First-principles data

[r²SCAN] ZrPd2Au [I4/mmm], (100) surface, 8.1 Å film: surface energy σ = 1.93 J/m^2